Calculated properties

Crystal, Space group, System, Theory, Remark, Calculated bandgap [eV], experiment
strontium tin oxide, No. 74, strained +2.25% in shear between [010] and [100], WC, -, 1.84, "unstrained SrSnO3 (perovskite, Pnma): optical gap = 4.06 eV"
CuAgBa2Sb2, No. 187, at the lattice parameters of Ba2AgCuAs2, rev-vdW-DF2, -, 0.00, -
PtVO4, No. 109, -, TASK, not the ground state, 0.45, -
ZnMo3, No. 223, -, DFT (PBEsol), -, 0.00, -